DFT results

Calculations on zirconium chloride (ZrCl4) [P2/c, #13] with r2SCAN+rVV10 yield an elastic constant C44 of 10.3 GPa, an elastic constant C55 of 7.0 GPa, an elastic constant C66 of 7.2 GPa, an elastic constant C15 of 2.8 GPa, an elastic constant C25 of -2.3 GPa and an elastic constant C35 of -6.3 GPa.